Simulation summary

tetragonal MgPt2Al intermetallic (P4/mmm) by OFR2 (remark: doubtful: it includes the strain energy of another functional's geometry) => formation energy from the elements -1.0 eV per atom
tetragonal Nb4RhPt3 intermetallic (P4/mmm) by r²SCAN => formation energy from the elements -0.6 eV per atom
tetragonal PdTeI (P42/mmc) by SevenNet-0 (machine-learned potential) => formation energy from the elements -0.4 eV per atom
triclinic ScAsS4 (P-1) by PET-OMAD-S+D3(BJ) (machine-learned potential) => formation energy from the elements -0.9 eV per atom
tetragonal Rb2SiH5F (I4mm) by PBEsol => formation energy from the elements -0.7 eV per atom
monoclinic Ir2In5 intermetallic (C2/c) by r²SCAN+SOC (remark: doubtful: it includes the strain energy of another functional's geometry) => formation energy from the elements -0.2 eV per atom
Ni2Fe2CoPd2 (Pm) by r²SCAN (remark: doubtful: it includes the strain energy of another functional's geometry) => formation energy from the elements 0.0 eV per atom
FePt2 (P63/mmc) by SevenNet-l3i5 (machine-learned potential) => formation energy from the elements -0.1 eV per atom